We ran DFT (r2SCAN) on K4(H2P2O7)2·H2O (space group C2/c) and found that its shortest H–O bond length is 0.97 Å, its shortest P–O bond length is 1.49 Å and its shortest K–O bond length is 2.69 Å. When the 151Eu Mössbauer parameters of Eu2SeBr2 (space group #164) is calculated with r²SCAN+rVV10, the Eu Mössbauer isomer shift with respect to EuF3 is -12.5 mm/s, the Eu Mössbauer quadrupole coupling constant e²qQ is 2.92 mm/s, the Eu-site V_zz is 2.32 ×10²¹ V/m² and the asymmetry parameter of the electric field gradient at Eu is 0.00. We ran r²SCAN+rVV10 on GdBiBr6 (space group C2) and found that its μ_0M is 0.29 T. We ran DFT (r2SCAN) on Ag4Au (space group #12) and found that its atomic volume is 17.3 Å³ per atom. When Rb2Th(BO3)2 (space group #166) is calculated with r²SCAN shifted to the HSE06 gap, the refractive index extrapolated to infinite wavelength is 1.69, the high-frequency relative permittivity is 2.85, the refractive index at a wavelength of 589 nm is 1.70, the Δn(λ → ∞) is 0.069, the double refraction for 589 nm light is 0.074 and the Abbe number is 57. We ran r²SCAN+rVV10 on Na3IrBr6 (space group #14) and found that its ⟨V_Bader⟩(Na) is 9.7 Å3, its ⟨V_Bader⟩(Ir) is 16.5 Å3 and its ⟨V_Bader⟩(Br) is 35.1 Å3. We ran DFT (r2SCAN) on Ni2AuSe3 (space group #164) and found that its plasma energy ħω_p is 2.69 eV, its √⟨v_F²⟩ is 4.58 ×10⁵ m/s, its ρλ is 34.8 ×10⁻¹⁶ Ω m², its ω_p,min is 1.94 eV, its plasma frequency along the direction where it is highest is 3.00 eV and its product of resistivity and electron mean free path along the most favourable axis is 29.0 ×10⁻¹⁶ Ω m². When MnPd5Ag2 (space group I4/mmm) is calculated with DFT (r2SCAN), the worst-axis ρ_0λ is 15.0 ×10⁻¹⁶ Ω m² and the degree of transport spin polarisation is 39 %.